Simulation summary

Task: estimate the r2SCAN+rVV10 result for tetragonal (P4mm) BaTiO₃(001) sandwiched between SrO-terminated SrRuO₃(001) electrodes under short-circuit conditions (17 cation planes thick, ending in TiO2, cubic perovskite SrRuO3 strained to fit the film, abrupt single-domain model, with Zr in place of all the outermost cations at its top interface, polarized away from the top interface, planes counted from the interface that the polarization points away from) (remark: not checked against measurements).
Answer: cation–anion polar displacement along the film normal in cation plane 13 0.11 Å, cation–anion polar displacement along the film normal in cation plane 14 0.09 Å, cation–anion polar displacement along the film normal in cation plane 15 0.11 Å, cation–anion polar displacement along the film normal in cation plane 16 0.10 Å and cation–anion polar displacement along the film normal in cation plane 17 0.07 Å

Q: What does rev-vdW-DF2 give for HI* → H* + I* on Al/Rh-terminated RhAl(110) (remark: not checked against measurements)?
A: The Δ_rE for separately adsorbed species is -1.85 eV.

Task: estimate the ωB97M-V/SMD//B3LYP-D4 result for the third transition state in the aqueous cleavage of the Si-N bond of Si(OPO(OH)2)(OH)2-NHSiH3 (a cluster model of nitride in phosphoric acid) by F⁻ (3 further explicit waters, etchant at 1 mol/L, associative path; at this point: Si-N breaks).
Answer: Wiberg bond index (WBI) for the Si-N bond to the departing group 0.12, IAO charge on the central Si atom 1.97 e and IAO atomic charge on the departing N atom -1.01 e

Q: What does optB88-vdW//rev-vdW-DF2 give for the reaction EtCpH* → (EtCp)* + H* on Ru(0001) (EtCpH: 1-ethylcyclopentadiene) (remark: the same calculation in rev-vdW-DF2 missed its lab check)?
A: The transition-state energy relative to the adsorbed reactant is 0.33 eV and the TS energy vs. gas-phase reactant is -1.98 eV.

Q: What does HSE06 + Boltzmann transport with a constant mean free path give for tetragonal LuNi₂B₂C (space group I4/mmm) (geometry optimized at the r²SCAN level) (remark: the same calculation in r2SCAN missed its lab check)?
A: The apparent carrier conc. n_Hall at 295 K (from magnitude of avg. R_H) is 2.30 ×10²² cm⁻³ and the Hall mobility per nanometre of carrier mean free path (T = 295 K) is 2.79 cm² V⁻¹ s⁻¹.

Q: What does ωB97X-D3(BJ) give for gaseous InH3(OH2) (name: aquatrihydridoindium)?
A: The shortest centre–ligand In–H bond distance is 1.721 Å, the largest In–H separation between centre and ligand is 1.732 Å, the In–O distance is 2.431 Å, the narrowest H–In–H angle is 118 deg, the max. bond angle H-In-H is 120 deg and the smallest hydrogen–indium–oxygen angle is 92 deg.

Task: estimate the r2SCAN + SOC + Boltzmann transport with a constant mean free path result for Heusler Ni₂CuSb (geometry optimized at the r²SCAN level) (remark: the same calculation in r2SCAN missed its lab check; the lattice has imaginary phonons at 295 K in one or more functionals).
Answer: ordinary Hall coefficient for ω_cτ ≪ 1 at 295 K (R_H < 0 for electrons) 0.563 ×10⁻¹⁰ m³/C

Q: What does rev-vdW-DF2 give for SiCl2F2 adsorbed on Si-terminated MnP-type RhSi(011) (axes b < a < c)?
A: The fluorine–silicon bond length in the adsorbate is 1.58 Å and the silicon–chlorine bond length in the adsorbate is 2.02 Å.

Q: What does HSE give for a stack of monoclinic HfO2(010) between W(110) electrodes with 5.6 more O per nm² (interface 1) (remark: one small model of the interface; this method failed its lab check)?
A: The electron Schottky barrier height at the metal/oxide interface is 1.46 eV.

Task: estimate the GGA-PBEsol result for the rutile modification of TiO₂ (P42/mnm phase under (001) epitaxial strain to match RhO₂) (remark: not checked against measurements).
Answer: strain energy E_strain relative to the zero-stress cell 54.9 meV per formula unit, mean biaxial stress (negative if compressive) -10.8 GPa and imposed biaxial strain (positive values are tensile) -2.74 %

Q: What does r²SCAN give for the point defect Ga_{Ti} in rutile TiO₂ (charge -1, atom: O with 2 Ti at 1.90 to 1.94 Å and 1 Ga at 1.97 Å, 2.0 Å from the defect)?
A: The ground-state q_Bader(O) is -1.19 e and the change in O Bader charge relative to the perfect crystal is -0.02 e.

Q: What does r2SCAN+rVV10 give for bare ZrN(100) (remark: the program warned about an electronic state)?
A: The d-band center of surface-layer Zr relative to the Fermi level is 1.39 eV.

Q: What does RPBE on rescaled rev-vdW-DF2 geometries give for out-diffusion of nitrogen at the (110) face of molybdenum (nitrogen overlayer of 5.3 atoms/nm² (3 per cell), most loosely bound atom migrating from its most stable interstitial site in the top 2.15 Å to its most stable adsorption site, others left adsorbed) (remark: not checked against measurements)?
A: The overall ΔE‡ (no ZPE correction) is 0.78 eV.

Task: estimate the ωB97M(2)//PBE0-D3(BJ) result for the gas-phase reaction MnCp(CO)2(PF3) → MnCp(CO)2 + PF3 (remark: this method missed its lab check; far from the other functionals; a ground state's spin is unsure).
Answer: bond dissociation enthalpy at 298 K 312.3 kJ/mol

Task: estimate the HSE06 on r2SCAN geometries result for an extra Cu atom in amorphous HfSiO4 (charge -1, Fermi level at mid-gap, mean over cells' lowest sites) (remark: not checked against measurements; a learned potential made the glass).
Answer: incorporation energy relative to an isolated Cu atom 0.29 eV

Q: What does scalar-relativistic r2SCAN give for a neutral Fe atom interacting with a neutral Zr atom in vacuum (lowest-energy electronic solution found)?
A: The ε_HOMO(R = 0.6 Å) is -3.17 eV, the ε_HOMO(R = 0.7 Å) is -3.65 eV, the ε_HOMO(R = 0.8 Å) is -3.80 eV, the ε_HOMO(R = 0.9 Å) is -3.77 eV, the ε_HOMO(R = 1 Å) is -3.72 eV and the ε_HOMO(R = 1.1 Å) is -3.67 eV.

Q: What does RPBE//rev-vdW-DF2 give for the elementary step CHNC* + O* → CNC* + OH* on Co(0001) (remark: not checked against measurements)?
A: The Δ_rE for separately adsorbed species is 0.38 eV.

Task: estimate the r²SCAN result for migration of the platinum interstitial in alpha-Ge (path: the lowest for long-range travel, charge 0) (remark: this method missed its lab check).
Answer: migration volume (positive if pressure raises the barrier) -2.7 Å³, rate of change of the diffusion barrier with equibiaxial tensile strain in the (001) plane, lowest value over orientations 13 meV/%, maximum ∂E_m/∂ε_biax over orientations, (001) plane, tensile strain positive 22 meV/%, lower limit over orientations of the slope of hopping barrier versus tensile strain, uniaxial loading along [110] -14 meV/% and (∂E_m/∂ε)_max over orientations, uniaxial stress along [110], tension positive 36 meV/%

Task: estimate the r2SCAN-D4/SMD//B3LYP-D4 result for the aqueous cleavage of the Sn-O bond of Sn(CH3)(OH)2-OSn(OH)2CH3 (a cluster model of a tin-oxo resist) by water (helped by NH3) (hydrolysis reaction, 3 additional explicit waters, etchant concentration 1 mol/L) (remark: this method missed its lab check; the change with temperature is unreliable; rough, as its top isn't a saddle; the metal has fewer neighbors than in many solids, so may react far more easily than its film; the metal may hold too few waters; ωB97M-V's barriers on metals are below measured ones; forms with a further bridge, which can be much lower, were left out).
Answer: decadic logarithm of the Eyring–Polanyi rate per bond in s⁻¹ at 80 °C with etchant at 1 mol dm⁻³ 9.0

Q: What does LAK on r2SCAN geometries give for a Ga atom (neighbours O at 1.84, 1.87 and 1.89 Å; nearest metal Ga at 3.01 Å; 1.67 Å from the defect) with the most spin in its sphere at an O vacancy (charge +1; the missing O was bonded to 3 Ga; nearest metals Ga at 1.7 Å, Ga at 2.1 Å, Ga at 2.4 Å, Ga at 3.2 Å and Ga at 3.4 Å) in a-Ga₂O₃ (remark: a learned potential made the glass; this form is never the stable one in HSE06)?
A: The integrated s spin density within the atom's PAW sphere is 0.188 electrons, the p spin population ρ_p inside the atom's PAW sphere is 0.127 electrons and the spin-up minus spin-down d occupation in the atom's PAW sphere is -0.005 electrons.

Task: estimate the r2SCAN+rVV10 result for the reaction O-H* + MoO2Cl2 → O-MoO2Cl* + HCl at a full inhibitor layer of bis(dimethylamino)dimethylsilane (bound by SiMe2(NMe2)2 + H* → SiC4H12N* + C2H7N; 3.1 per nm²) on a-Ta₂O₅ with an OH site density of 4.7 sites/nm² (surface cell area 1.27 nm²) (remark: an unconfirmed saddle; one patch of a glass that a learned potential made; the slab has a lower form).
Answer: transition-state H–Cl distance (reacting atoms) 1.43 Å, transition-state Mo–O distance (reacting atoms) 1.85 Å, transition-state O–H distance (reacting atoms) 1.35 Å and transition-state Mo–Cl distance (reacting atoms) 3.11 Å

Task: estimate the rev-vdW-DF2 result for the MoSe₂(1L)/In₂S₃(1L) stack (polar In₂S₃, α-In₂Se₃ prototype) (commensurate 2×2/√3×√3 heterobilayer, twist angle 30°, strain applied to the polar layer, whose dipole points at MoSe₂ on its 4-fold coordinated face) (remark: not checked against measurements).
Answer: VBM relative to the vacuum level above -5.538 eV and conduction band edge E_c relative to the vacuum level on the upper side -4.318 eV

Q: What does r²SCAN give for an In atom (bonded to 6 O; 3.62 Å from the defect) at interstitial H (charge -1; as H on metal; nearest metals Zn at 1.7 Å, Zn at 1.7 Å, In at 2.6 Å, Ga at 3.3 Å and Zn at 3.3 Å) in amorphous InGaZnO4 (remark: not checked against measurements; a learned potential made the glass; usually not the lowest form at this charge; without the cell's charged background, about 0.2 eV higher per unit of positive charge; with the core hole its sign may differ)?
A: The In 1s BE shift (initial state only) vs. mean In BE of the defect-free film is -0.19 eV and the defect-induced initial-state shift in the In 1s binding energy of the same atom is 0.01 eV.

Q: What does ωB97X-D3(BJ) give for the gas-phase reaction HfCpCl3 + Si(NH2)3 → HfCpCl2 + SiCl(NH2)3 (second reactant: a molecular model of a K centre, which is a threefold Si with an unpaired electron; surface modeled: silicon nitride)?
A: The Hf–Cl bond distance (reacting bond, first reactant) is 2.35 Å, the MBO of the reacting Hf–Cl bond in reactant 1 is 1.10 and the Hirshfeld charge of Hf in the first reactant is 0.56 e.